Calculated properties

Crystal, Symmetry, Theory, Result, experimental value
RbFe12Co14Ga4, P4/mmm, r²SCAN, ρ 7.33 g/cm^3; energy above the lowest-energy combination of other phases 61 meV per atom; E_coh 4.50 eV per atom; D(EF) 0.33 per eV per atom, -
Ru7Cu, P-3m1, r²SCAN, ρ 12.00 g/cm^3; energy above the lowest-energy combination of other phases 41 meV per atom; E_coh 5.96 eV per atom; D(EF) 0.77 per eV per atom, -
CsLaZnTe3, Cmcm, r²SCAN, ρ 5.01 g/cm^3; energy above the lowest-energy combination of other phases -5 meV per atom; E_coh 3.52 eV per atom, "density 5.248 g/cm³ (orthorhombic, 153 K, calculated from X-ray cell)"
LaCuSb2, P4/nmm, r²SCAN, ρ 7.01 g/cm^3; energy above the lowest-energy combination of other phases 144 meV per atom; E_coh 3.92 eV per atom; D(EF) 0.38 per eV per atom, -
BaLaS2, R-3m, r²SCAN, ρ 4.92 g/cm^3; energy above the lowest-energy combination of other phases 31 meV per atom; E_coh 5.37 eV per atom; D(EF) 0.42 per eV per atom, -
RbNaLiTlF6, C2/c, r²SCAN, ρ 4.75 g/cm^3; energy above the lowest-energy combination of other phases 71 meV per atom; E_coh 3.69 eV per atom, -
BaTi15C12O6, P6_3/mcm, r²SCAN, ρ 4.66 g/cm^3; energy above the lowest-energy combination of other phases 22 meV per atom; E_coh 6.98 eV per atom; D(EF) 0.10 per eV per atom, -
La, I-43m, r²SCAN+rVV10, ρ 6.54 g/cm^3; energy above the lowest-energy combination of other phases 102 meV per atom; E_coh 4.13 eV per atom; D(EF) 1.58 per eV per atom, "La (P63/mmc): cohesive energy 423 kJ/mol (enthalpy of atomisation); La (α-La type, P63/mmc): density 6.15 g/cm³ (298 K)"